Computed values

LaTi2Ir2 [No. 139] by optB88-vdW → density of states within about 0.4 eV of the Fermi level 0.882 states/eV per atom
Zr3TiTe8 [No. 166], freestanding sheet, 3-layer-thick film by HSE12s (remark: doubtful) → density of states within about 0.2 eV of the Fermi level 0.135 states/eV per atom
BaRhCu2, (11-20)-oriented film, approximately 8 Å thick, indexed in the ordered unit cell, with Ag on the outermost Cu sites by PBEsol → density of states within about 0.2 eV of the Fermi level 0.602 states/eV per atom
InGaZnO4 [No. 160], selenium replacing gallium (Se_Ga), 1-in-4 replacement by TM → net spin moment of the cell 0.999 μB, largest spin moment on one atom 0.405 μB
In2SnTeO8 [No. 65], (010) surface, 10.5 Å thick film by HSE06 → ionization energy 8.49 eV
NaAlSn2O6 [No. 146] by PBEsol → volume 11.3 Å³/atom
ZrTiSe3Te [Pm], Sb substituting for Te (next to 2 Ti and 1 Zr), 1 in 4 by r²SCAN (remark: doubtful: it includes the strain energy of another functional's geometry) → substitution energy 1.31 eV
MnSb2S4 [No. 2], chlorine replacing sulfur (Cl_S) (site 2 of 4), 1-in-16 replacement by LDA (remark: not the ground state; doubtful: it includes the strain energy of another functional's geometry) → substitution energy 0.07 eV
Te2SeSO8 [No. 8] by PBEsol → calculated band gap 2.78 eV
Ga6Al2P2SiSb5 [No. 38], dopants far apart by r²SCAN → shortest distance between the two Si atoms 7.260 Å
ZrCu4Al8 [Immm], neutral Cu vacancy, 26-atom cell by HSE06 → density of states within about 0.4 eV of the Fermi level 0.277 states/eV per atom
Fr5Br2I3 [C2/m], (110) surface, 10.1 Å film by r2SCAN+D3(BJ)-ATM → calculated smallest direct gap 3.875 eV